Calculated properties

YNbNi2Sn2 (R3m) | MACE-MPA-0 (machine-learned potential) | E_f -0.49 eV per atom
Cu3VSSe3 (R3m) | r2SCAN meta-GGA | E_f -0.62 eV per atom
CsBaHgBi (F-43m) | r2SCAN meta-GGA | E_f -0.68 eV per atom
Na3VTe4 (R3m) | BEEF-vdW | E_f -0.59 eV per atom
BaAg2C2O6 (P-3) | r2SCAN+rVV10 | E_f -1.51 eV per atom
SrRh6Sn3As (P-6m2) | rSCAN (remark: doubtful: it includes the strain energy of another functional's geometry) | E_f -0.57 eV per atom
Bi2S2Te (I4/mmm) | rMS-RPBEl (remark: doubtful: it includes the strain energy of another functional's geometry) | E_f 0.01 eV per atom
Pb4ZnS2Se3 (R-3m) | optB88-vdW | E_f -0.63 eV per atom
Cs5AgO2Te (P4/mmm) | MACE-MPA-0 (machine-learned potential) | E_f -1.03 eV per atom
MoCrGaC (P-3m1) | DFT-LDA (remark: doubtful: it includes the strain energy of another functional's geometry) | E_f -0.15 eV per atom
Ba2AlBi5 (I4mm) | GAM (remark: doubtful: it includes the strain energy of another functional's geometry) | E_f -0.13 eV per atom
LaLuP2 (P4/mmm) | HSE06 hybrid DFT (remark: doubtful: it includes the strain energy of another functional's geometry) | E_f -1.68 eV per atom
CrSiS3 (R-3) | r2SCAN+rVV10 (remark: not the ground state) | E_f -0.89 eV per atom
W2ZnC (R-3m) | r2SCAN meta-GGA | E_f 0.20 eV per atom
CuNi2In2 (P-3m1) | DFT (PBEsol) | E_f -0.08 eV per atom
GaNbO4 (C2/m) | r2SCAN meta-GGA | E_f -2.61 eV per atom
LaY4 (Cmmm) | PET-OMat-S (machine-learned potential) | E_f 0.04 eV per atom
TaTiCo10 (Pmmm) | r2SCAN-L (remark: doubtful: it includes the strain energy of another functional's geometry) | E_f -0.10 eV per atom
Fe5Pb (Cmmm) | r2SCAN meta-GGA (remark: doubtful: it includes the strain energy of another functional's geometry) | E_f 0.31 eV per atom
AuSnSb (P3m1) | HSE06 hybrid DFT (remark: doubtful: it includes the strain energy of another functional's geometry) | E_f -0.03 eV per atom
Cr2NiAg (P4/mmm) | DFT (PBEsol) | E_f 0.40 eV per atom
Sc2SnN3 (P-3m1) | LAK (remark: doubtful: it includes the strain energy of another functional's geometry) | E_f -1.10 eV per atom
ordered Ba0.5Ca1.5Ni3Cu (R3m) | DFT (PBEsol) | E_f -0.08 eV per atom
CoAg6Al (P4/mmm) | SOGGA (remark: doubtful: it includes the strain energy of another functional's geometry) | E_f 0.12 eV per atom
BaPd2Zn (Pmmn) | TM (remark: doubtful: it includes the strain energy of another functional's geometry) | E_f -0.45 eV per atom
Cs2CdPbO4 (P-1) | MACE-MPA-0 (machine-learned potential) | E_f -1.23 eV per atom
ZrCdAl2 (P4/mmm) | DFT (PBEsol) | E_f -0.40 eV per atom
MgSiAsP (C2), C2 order | r2SCAN meta-GGA | E_f -0.47 eV per atom
Ir3Cu5 (P4mm) | DFT (PBEsol) | E_f 0.15 eV per atom
Cd2SnS3 (P-3m1) | DFT (PBEsol) | E_f -0.51 eV per atom
Co5Pt4 (I4/mmm) | PET-OMat-S (machine-learned potential) | E_f -0.09 eV per atom
In5GaSb6 (P3m1) | PET-OMAD-S+D3(BJ) (machine-learned potential) | E_f 0.01 eV per atom